{"compound": "RuCoFeGe", "space_group": "P3m1", "system": "ordered P3m1 structure with 67% unlike-atom pairs", "method": "HISS", "computed energy band gap [eV]": 0.00}
{"compound": "AgSb2F12", "space_group": "P-1", "system": "(001) biaxial strain, ε = -1.6%", "method": "r2SCAN+D3(BJ)", "computed energy band gap [eV]": 0.00}